Simulation summary

Within DFT (PBE), Au₄SnIn [R3, rhombohedral] (at 8 GPa) is found to have an average volume per atom of 19 Å³/atom. Within DFT-LDA, ZnCdAl [P4mm, tetragonal] (-2% uniaxial strain along [110]) is found to have a DOS within ~0.2 eV of EF of 0.254 states/eV per atom, a mean carrier speed at the Fermi energy of 10.83 10⁵ m/s, a strain energy per atom of 2.276 meV/atom and a uniaxial tensile stress (negative in compression) of -2.368 GPa. VIrSi [F-43m, cubic] was studied in PET-OMat-S (machine-learned potential), where its formation energy per atom equals -0.6 eV atom⁻¹. Within PBE+D3(BJ), WMoS₄ [P-3m1, trigonal] (+1.5% biaxial strain in the (0001) plane) is found to have a strain energy per atom of 6.581 meV/atom and a half-trace of the in-plane stress tensor (compression negative) of 4.170 GPa. Within DFT (PBE), Rh₃Cu₄Al₅ [Cmm2, orthorhombic] is found to have a DOS within ~0.4 eV of EF of 0.448 states/eV per atom. InGaAl₃Sb₅ [Imm2, orthorhombic] was studied in PET-MAD-S 1.6 (machine-learned potential), where its formation energy per atom equals -0.2 eV atom⁻¹. Within DFT (PBE), Ge8S3Se5 [C2/m] is found to have an average volume per atom of 22 Å³/atom. Within DFT (PBEsol), In₂GeHfO₇ [Cm, monoclinic] is found to have a calculated lowest direct band-gap energy E_dir of 2.491 eV. RbMgNdHg [F-43m, cubic] was studied in MS2 (remark: not the ground state), where its DOS within ~0.2 eV of EF equals 2.177 states/eV per atom, its mean carrier speed at the Fermi energy equals 1.740 10⁵ m/s, its spin polarization near EF equals 51.90 % and its maximum atom-resolved spin moment equals 3.317 Bohr magnetons. ZrHf2TiS8 [C222] (+1% uniaxial strain along [001]) was studied in DFT (PBE), where its strain energy per atom equals 0.580 meV/atom and its uniaxial tensile stress (negative in compression) equals 0.804 GPa. HfZr₃O₈ [P-42m, tetragonal] was studied in DFT (PBE), where its average volume per atom equals 11 Å³/atom. TiCr₂MoN₄ [Pmm2, orthorhombic] was studied in PW91 (remark: doubtful: the smearing may have much effect on the result), where its maximum atom-resolved spin moment equals 0.000 Bohr magnetons.